Simulation summary

## Sc2B (P-6m2, hexagonal)
r2SCAN results
remark: the magnetic order is undecided
largest local moment: 0.46 μB
μ_0M_s: 0.22 T
absolute value of the spin polarization at EF: 11 %
energy of the lowest non-ferromagnetic order relative to the ferromagnetic state: 0.0 meV per magnetic atom

## NiZrSnO6 (Pca21, orthorhombic)
r2SCAN+U+rVV10 results
theoretical band gap: 1.0 eV

## BaLaO2 (P-3m1, trigonal)
r2SCAN results
atomic volume: 22 Å³/atom

## Ba3Mo2O9 (R-3c, rhombohedral)
HSE06 results
theoretical band gap: 4.2 eV

## CsTi3Bi3 (Immm, orthorhombic), j: 0.1, double counting: fixed, bands: pbesol, kelvin: 600
PBEsol+DMFT at 600 K with J = 0.1 eV and a fixed double counting, paramagnetic results
DMFT-calculated electronic gap of the paramagnet: 0.0 eV
mass enhancement m*/m from DFT+DMFT: 1.30
linear specific-heat coefficient γ (DMFT, per f.u.): 32.3 mJ/(mol K²)
largest long-time local moment (z component, paramagnetic DMFT): 0.31 μB
largest unscreened (instantaneous) local moment along one axis within DMFT: 1.47 μB

## Bi2CuInO6 (Pbca, orthorhombic)
r2SCAN+rVV10 results
total magnetic moment per atom: 0.0 μB/atom

## GeNb2O7 (P21/c)
r2SCAN+rVV10 results
atomic volume: 11 Å³/atom

## AlN (P63/mmc, hexagonal)
r2SCAN results
r2SCAN high-frequency relative permittivity: 4.87
measured: AlN (P63mc): electronic permittivity = 4.6

## Cr2Mn3H5 (C2/m, monoclinic)
r2SCAN results
theoretical band gap: 0.0 eV

## PbAlF7 (P21)
r2SCAN results
heat of formation: -2.8 eV per atom

## zinc-blende MgSe (F-43m)
r2SCAN results
theoretical smallest direct gap: 3.33 eV
measured: band gap = 4.05 eV (zinc blende, 300 K)

## Si2CO6 (I4/m, tetragonal)
r2SCAN+rVV10 results
total magnetic moment per atom: 0.0 μB/atom

## Cu3MgAl2O6 (C2/m, monoclinic)
r2SCAN results
remark: the magnetic order is undecided
largest local moment: 0.28 μB
μ_0M_s: 0.09 T
absolute value of the spin polarization at EF: 100 %
energy of the lowest non-ferromagnetic order relative to the ferromagnetic state: 0.0 meV per magnetic atom

## ReN (Pm-3m, cubic)
derived from r2SCAN and from the RPA on formation and cohesion (on r2SCAN's orbitals) results
unsigned error in the DFT E_form relative to RPA: 0.14 eV per atom

## CuV2Se4 (Fd-3m, cubic), double counting: fixed, kelvin: 600
PBEsol+DMFT at 600 K with a fixed double counting, paramagnetic results
DMFT-calculated electronic gap of the paramagnet: 0.0 eV
mass enhancement m*/m from DFT+DMFT: 3.00
linear specific-heat coefficient γ (DMFT, per f.u.): 48.2 mJ/(mol K²)
largest long-time local moment (z component, paramagnetic DMFT): 1.70 μB
largest unscreened (instantaneous) local moment along one axis within DMFT: 2.32 μB

## SbSe3 (C2, monoclinic)
r2SCAN+rVV10 results
ρ: 5.65 g cm⁻³
signed distance to the hull of all other phases (positive above): 24 meV per atom
cohesive energy of the solid: 2.88 eV per atom